Calculated properties

When Co<sub>3</sub>AuSb<sub>12</sub> (R-3) is calculated with hybrid DFT (HSE06), the density of states within about 0.4 eV of the Fermi energy is 0.314 states/eV per atom.
We ran r2SCAN+rVV10+SOC on a neutral Cu-on-Al antisite in IrCuAl2 (Fm-3m) (32-atom cell) and found that its density of states within about 0.4 eV of the Fermi energy is 0.353 states/eV per atom.
When a neutral lanthanum vacancy defect (v<sub>La</sub>) (17-fold site) in La<sub>2</sub>RhPtZn<sub>4</sub> (Amm2) (32-atom cell) is calculated with vdW-DF2, the density of states within about 0.4 eV of the Fermi energy is 0.513 states/eV per atom.
We ran r2SCAN+D3(BJ) on the neutral niobium self-interstitial (Nb<sub>i</sub>) in Nb<sub>3</sub>SnS<sub>6</sub> (P6<sub>3</sub>22) (40-atom cell) and found that its density of states within about 0.4 eV of the Fermi energy is 0.293 states/eV per atom.
When a neutral Zr interstitial in HfZrCS (P63mc) (32-atom cell) is calculated with DFT (LDA), the density of states within about 0.4 eV of the Fermi energy is 0.328 states/eV per atom.
We ran hybrid DFT (HSE06) on a gallium substitutional on boron (Ga<sub>B</sub>) (site 1 of 3) in BaYB<sub>12</sub> (P4/mmm) (1 in 24) and found that its density of states within about 0.4 eV of the Fermi energy is 0.066 states/eV per atom.
We ran DFT (r2SCAN) on neutral hydrogen at an interstitial site (H<sub>i</sub>) in CaIrSn<sub>3</sub> (I4mm) (25-atom cell) and found that its density of states within about 0.4 eV of the Fermi energy is 0.330 states/eV per atom.
When Sr<sub>2</sub>Pt<sub>4</sub>NiSi<sub>3</sub> (P-4m2) is calculated with hybrid DFT (HSE06), the density of states within about 0.4 eV of the Fermi energy is 0.476 states/eV per atom.
When TaMoFe<sub>4</sub> (P-3m1) is calculated with DFT-PBEsol (remark: doubtful), the density of states within about 0.4 eV of the Fermi energy is 1.269 states/eV per atom, the spin polarization P close to the Fermi level is 4.68 %, the G<sub>H</sub> is 127.8 GPa, the Young's modulus E in the Hill approximation is 327.7 GPa, the single-crystal elastic constant C11 is 450.1 GPa and the single-crystal elastic constant C12 is 165.2 GPa.
We ran vdW-DF-C09 on Pd<sub>4</sub>Pt<sub>4</sub>Si (Cm) and found that its density of states within about 0.4 eV of the Fermi energy is 0.970 states/eV per atom.
We ran GFN1-xTB (tight binding) on ZrW2MoSe8 (Pmm2) (remark: doubtful: it relaxed to a cell whose proportions differ from the given one's by over 8%) and found that its density of states within about 0.4 eV of the Fermi energy is 0.353 states/eV per atom.
We ran hybrid DFT (HSE06) on a silver substitutional on manganese (Ag<sub>Mn</sub>) (12-fold site) in ε-tetramanganese nitride (1 in 32) and found that its density of states within about 0.4 eV of the Fermi energy is 0.445 states/eV per atom, its spin polarization P close to the Fermi level is -82.11 %, its net spin magnetization integrated over the cell is 119.4 μ_B and its max. atomic spin moment m<sub>s</sub> is 4.255 μ_B.
We ran TPSS on YRu4As6P6 (R-3) and found that its density of states within about 0.4 eV of the Fermi energy is 0.254 states/eV per atom.
We ran hybrid DFT (HSE06) on Ba<sub>3</sub>ZrRu<sub>2</sub>O<sub>9</sub> (P6<sub>3</sub>/mmc) and found that its density of states within about 0.4 eV of the Fermi energy is 0.326 states/eV per atom.
We ran SCAN+rVV10 on a neutral vanadium vacancy defect (Va<sub>V</sub>) (site 3 of 7) in V<sub>13</sub>Mo<sub>3</sub> (Amm2) (32-atom cell) and found that its density of states within about 0.4 eV of the Fermi energy is 1.265 states/eV per atom.
We ran HISS on a ruthenium substitutional on iron (Ru<sub>Fe</sub>) (13-fold site) in ε-Fe<sub>5</sub>Al<sub>8</sub> (1 in 10) and found that its density of states within about 0.4 eV of the Fermi energy is 0.249 states/eV per atom, its spin polarization P close to the Fermi level is 6.08 %, its net spin magnetization integrated over the cell is 21.78 μ_B and its max. atomic spin moment m<sub>s</sub> is 2.869 μ_B.
When a phosphorus substitutional on tellurium (P<sub>Te</sub>) in Cu<sub>2</sub>AlTeSe<sub>2</sub> (Cm) (1 in 6) is calculated with DFT (r2SCAN), the density of states within about 0.4 eV of the Fermi energy is 0.568 states/eV per atom.
We ran r2SCAN+rVV10 on Mo<sub>3</sub>Rh<sub>5</sub> (Amm2) and found that its density of states within about 0.4 eV of the Fermi energy is 0.747 states/eV per atom.
When NbV<sub>4</sub>In (F-43m) is calculated with hybrid DFT (HSE06), the density of states within about 0.4 eV of the Fermi energy is 0.868 states/eV per atom.
We ran DFT (r2SCAN) on V<sub>2</sub>SnO<sub>6</sub> (P-31m) and found that its density of states within about 0.4 eV of the Fermi energy is 0.418 states/eV per atom, its spin polarization P close to the Fermi level is 99.21 % and its max. atomic spin moment m<sub>s</sub> is 0.876 μ_B.
We ran DFT (r2SCAN) on Ca2MnPd9 (P4/mmm) and found that its density of states within about 0.4 eV of the Fermi energy is 0.725 states/eV per atom, its spin polarization P close to the Fermi level is -8.81 % and its max. atomic spin moment m<sub>s</sub> is 4.283 μ_B.
We ran DFT (r2SCAN) on Ga substituting for Pt (next to 8 Al, 1 Cu, 4 Ni and 1 Pt) in Pt2Ni3CuAl6 (Cm) (1 in 6) and found that its density of states within about 0.4 eV of the Fermi energy is 0.266 states/eV per atom.
We ran DFT (LDA) on a neutral sulfur vacancy defect (v<sub>S</sub>) in Pd<sub>3</sub>Tl<sub>2</sub>S<sub>2</sub> (R-3m) (28-atom cell) and found that its density of states within about 0.4 eV of the Fermi energy is 0.574 states/eV per atom.
When FePtPdCu (I-4m2) is calculated with r2SCAN+rVV10, the density of states within about 0.4 eV of the Fermi energy is 0.396 states/eV per atom, the spin polarization P close to the Fermi level is -39.06 % and the max. atomic spin moment m<sub>s</sub> is 3.455 μ_B.
When a titanium substitutional on yttrium (Ti<sub>Y</sub>) in YB<sub>6</sub> (yttrium hexaboride) (Pm-3m) (1 in 8) is calculated with TM, the density of states within about 0.4 eV of the Fermi energy is 0.141 states/eV per atom.
When Ba<sub>2</sub>Au<sub>5</sub>Ag<sub>5</sub> (Pmmm) is calculated with hybrid DFT (HSE06), the density of states within about 0.4 eV of the Fermi energy is 0.350 states/eV per atom.
When a neutral Zn vacancy (5-fold site) in Sc3Zn9Al2 (C2/m) (28-atom cell) is calculated with DFT-PBEsol, the density of states within about 0.4 eV of the Fermi energy is 0.527 states/eV per atom.
When a neutral lanthanum vacancy defect (v<sub>La</sub>) (next to 1 In and 5 Te) in La<sub>5</sub>InTe<sub>4</sub> (I4/m) (30-atom cell) is calculated with r2SCAN+D4, the density of states within about 0.4 eV of the Fermi energy is 0.482 states/eV per atom.
When a magnesium substitutional on niobium (Mg<sub>Nb</sub>) in A15 Nb<sub>3</sub>Te (1 in 24) is calculated with r2SCAN+SOC, the density of states within about 0.4 eV of the Fermi energy is 0.532 states/eV per atom.
When Sn substituting for Ti (site 1 of 4) in Ti4V3C3N4 (R3m) (25% Sn) is calculated with hybrid DFT (HSE06), the density of states within about 0.4 eV of the Fermi energy is 0.288 states/eV per atom.
We ran DFT (r2SCAN) on neutral cobalt on the aluminum site (Co<sub>Al</sub>) (next to 3 Al, 12 Co and 1 Ti) in TiWCo<sub>8</sub>Al<sub>2</sub> (P3m1) (36-atom cell) and found that its density of states within about 0.4 eV of the Fermi energy is 0.953 states/eV per atom, its spin polarization P close to the Fermi level is -40.15 %, its net spin magnetization integrated over the cell is 41.01 μ_B and its max. atomic spin moment m<sub>s</sub> is 1.923 μ_B.
We ran DFT-PBEsol on MgAu<sub>2</sub>ZnAl (P3m1) and found that its density of states within about 0.4 eV of the Fermi energy is 0.245 states/eV per atom.